Simulation summary

DFT-PBEsol gives the (010) surface of ZrTiSi2 (P21/m) (5.5 Å film) a mean nearest-neighbour distance of 2.487 angstrom, a film thickness measured between the outermost atomic centers of 3.892 angstrom and a shortest nearest-neighbor distance of 2.372 angstrom. DFT-PBE predicts that a (110) slab of CsCl-type rhodium aluminide (8.5 Å thin film) has a mean nearest-neighbour distance of 2.562 angstrom, a film thickness measured between the outermost atomic centers of 6.488 angstrom and a shortest nearest-neighbor distance of 2.522 angstrom. DFT-PBE predicts that a (010) slab of orthorhombic distrontium silicide (10.3 Å thin film) has a mean nearest-neighbour distance of 3.115 angstrom, a film thickness measured between the outermost atomic centers of 8.502 angstrom and a shortest nearest-neighbor distance of 3.058 angstrom. DFT-r2SCAN predicts that a (100) slab of orthorhombic copper germanium selenide (Imm2) (4.0 Å thin film) has a mean nearest-neighbour distance of 2.318 angstrom, a film thickness measured between the outermost atomic centers of 2.536 angstrom and a shortest nearest-neighbor distance of 2.297 angstrom. DFT-PBE gives a (001) slab of tetragonal Ti5Te4 (I4/m) (7.4 Å thin film) a mean nearest-neighbour distance of 2.732 angstrom, a film thickness measured between the outermost atomic centers of 6.103 angstrom and a shortest nearest-neighbor distance of 2.688 angstrom. DFT-PBEsol predicts that a (010) slab of orthorhombic TiSi (titanium monosilicide) (Cmmm) (10.3 Å thin film) has a mean nearest-neighbour distance of 2.618 angstrom, a film thickness measured between the outermost atomic centers of 8.343 angstrom and a shortest nearest-neighbor distance of 2.617 angstrom. DFT-PBE gives a (001) slab of rutile-type rhodium dioxide (7.8 Å thin film) a mean nearest-neighbour distance of 1.916 angstrom, a film thickness measured between the outermost atomic centers of 6.305 angstrom and a shortest nearest-neighbor distance of 1.883 angstrom. DFT-r2SCAN gives a (001) slab of tetragonal lanthanum dicarbide (16.3 Å thin film) a mean nearest-neighbour distance of 1.720 angstrom, a film thickness measured between the outermost atomic centers of 14.38 angstrom and a shortest nearest-neighbor distance of 1.284 angstrom. DFT-r2SCAN predicts that a (11-20) slab of rhombohedral KLuS2 (potassium lutetium sulfide) (R-3m) (4.0 Å thin film) has a mean nearest-neighbour distance of 2.707 angstrom, a film thickness measured between the outermost atomic centers of 2.410 angstrom and a shortest nearest-neighbor distance of 2.536 angstrom. DFT-PBEsol predicts that a 2D sheet of Ta3MoS8 has a mean nearest-neighbour distance of 2.432 angstrom, an out-of-plane distance between the outermost atoms of 3.133 angstrom, a cell parameter a of 6.537 angstrom, an average distance d_avg from Mo to the 6 nearest atoms of 2.421 angstrom and an average distance d_avg from Ta to the 6 nearest atoms of 2.449 angstrom. DFT-PBE predicts that the (11-20) surface of LaI (P63/mmc) (8.0 Å film) has a mean nearest-neighbour distance of 3.255 angstrom, a film thickness measured between the outermost atomic centers of 6.474 angstrom and a shortest nearest-neighbor distance of 3.186 angstrom. DFT-PBEsol predicts that the (11-20) surface of InAlSb2 (P3m1) (11.2 Å film) has a mean nearest-neighbour distance of 2.699 angstrom, a film thickness measured between the outermost atomic centers of 9.677 angstrom and a shortest nearest-neighbor distance of 2.638 angstrom.